First-principles data

| Compound | Symmetry | Functional | Energy separation ΔE to the next valence band [eV] |
|---|---|---|---|
| C10H10N2NiS8 | P21/c | r2SCAN+rVV10 | 0.24 |
| K₃Na₂InO₄ | P2₁/c, No. 14 | DFT-r2SCAN | 0.00 |